Calculated properties

[optB88-vdW//rev-vdW-DF2] CHC(O)CF2O(a) → CHC(CF2)O(a) + O(a) on the Cu(111) facet (remark: the same calculation in rev-vdW-DF2 missed its lab check): forward activation barrier from the adsorbed reactant = 1.50 eV
[DFT-PBEsol] H at the Σ3 (110) twist grain boundary in bcc Mo, one solute atom per 0.84 nm² (remark: only its sign in r2SCAN was checked against measurements): effect of solute on work of separation, per solute atom, Rice-Wang (positive = cohesion-enhancing, negative = embrittling), ground-state solute site on either fracture surface = -0.76 eV